Within revTPSS, Cd4SSnTe4 (R3m, no. 160) (remark: doubtful: it includes the strain energy of another functional's geometry) is found to have a ΔH_f of -0.3 eV per atom.
O5TiW (I4mm, no. 107) was studied in LDA, where its ΔH_f equals -2.7 eV per atom.
Within PBE, InN4Sc2Y (I4/mmm, no. 139) is found to have a ΔH_f of -1.3 eV per atom.
Within PBE+D3(BJ), AuInCl4 (C2/m) is found to have a ΔH_f of -0.7 eV per atom.